Calculated properties

r2SCAN+rVV10 predicts that the (112) surface of Ba2Bi3 (Immm) has a work function of 3.2 eV. r2SCAN gives the rhombohedral Y₃Te₂ (011̄5) surface (R3̄m) a work function of 3.2 eV. r2SCAN gives the orthorhombic LaMg₂Ga₄ (001) surface (Immm) a work function of 3.8 eV. r2SCAN gives the (10-14) surface of Pd3S2 (R32) a work function of 5.4 eV. PBEsol gives the tetragonal LaB₂C₂ (101) surface (P4/mbm) a work function of 2.7 eV. r2SCAN predicts that the (001) surface of Y3Zr2N4 (C2/m) has a work function of 3.6 eV. r2SCAN gives the tetragonal SrTi₂As₂O (001) surface (P4/mmm) a work function of 1.7 eV. PBEsol predicts that the orthorhombic WPd₂ (015) surface (Immm) has a work function of 5.1 eV. r2SCAN predicts that the tetragonal DyZrSn (001) surface (I4/mmm) has a work function of 2.8 eV. r2SCAN gives the tetragonal Nb₄CoSi (112) surface (P4/mcc) (non-spin-polarized) a work function of 4.1 eV. r2SCAN predicts that the (212) surface of MgZnGa2 (P4/mmm) has a work function of 4.0 eV. r2SCAN predicts that the (331) surface of ThAl2 (Fd-3m) has a work function of 3.4 eV. r2SCAN gives the hexagonal Hf₂TiN (101̄0) surface (P6₃/mmc) a work function of 3.8 eV. r2SCAN gives the hexagonal ScCu₃Al₂ (101̄4) surface (P6₃/mmc) a work function of 4.1 eV. r2SCAN+rVV10 predicts that the rhombohedral Bi₂Sb₂Te₃ (101̄7) surface (R3̄m) has a work function of 4.3 eV. r2SCAN predicts that the tetragonal Zr₂Pd₃Cd (110) surface (P4/mmm) has a work function of 3.9 eV.